formula	space group	case	functional	remark	phonon thermal conductivity degradation (T = 300 K) [%]	increase in inverse thermal conductivity at 300 K [m K/kW]
4H-SiC	-	B_i, 4H polytype, +3 charge state, defect concentration 1×10²⁰ cm⁻³, free-carrier scattering neglected, directionally averaged	PBEsol (partly with r²SCAN force constants) + T-matrix and Boltzmann transport	the same calculation in r2SCAN missed its lab check on dopants that give free carriers; the defect's scattering is probably a little low; from a small supercell, whose images affect the defect strongly	28	0.90
monoclinic HfO2	-	vacancy on O's site, O site with CN = 4, charge q = 0, n_def = 1×10²⁰ cm⁻³, directional average	HSE06 (partly with r²SCAN force constants) + T-matrix and Boltzmann transport	the same calculation in r2SCAN missed its lab check; the host's anharmonic force constants fit less well than usual; a lower structure may have been missed; this charge state may not be the stable one	5.6	4.5
wurtzite GaN	P63mc	Sc on Ga's site, neutral, 1e20 defects/cm³, averaged over directions	HSE06 (partly with r²SCAN force constants) + T-matrix and Boltzmann transport	the same calculation in r2SCAN missed its lab check; from a small supercell, whose images affect the defect strongly	26	1.5
zinc-blende GaP	-	Sb_Ga, +2 charge state, 1 × 10²⁰ defects per cm³, excluding phonon scattering by free carriers	r²SCAN + T-matrix and Boltzmann transport	this method missed its lab check on dopants that give free carriers; the defect's scattering is probably a little low	45	7.8
diamond (C)	-	Ti_C, uncharged defects, concentration 1×10^20 cm^-3	r²SCAN + T-matrix and Boltzmann transport	this method missed its lab check	77	1.4
zinc indium gallium oxide ZnInGaO4	No. 160	Cr_In, ordered supercell, charge state 0, 3 unpaired spins, 1E+20 defects/cc, isotropic average	PBEsol (partly with r²SCAN force constants) + T-matrix and Boltzmann transport	the same calculation in r2SCAN missed its lab check; leaves out scattering by the defect's spin or reorientation; the real, disordered material conducts heat much less well; probably a little high, from the phonon mesh	6.2	2.9
zinc-blende Ge0.5Si0.5	-	B_i, ordered cell, defect charge +1, defect density 1e20 cm⁻³, scattering by free carriers not included	r²SCAN + T-matrix and Boltzmann transport	this method missed its lab check on dopants that give free carriers; the real, disordered material conducts heat much less well	37	4.6
BN	F-43m	Zn on B's site, charge -1, no free-carrier scattering, 1e20 defects/cm³	HSE06 (partly with r²SCAN force constants) + T-matrix and Boltzmann transport	the same calculation in r2SCAN missed its lab check on dopants that give free carriers; the defect's scattering is probably a little low	59	1.6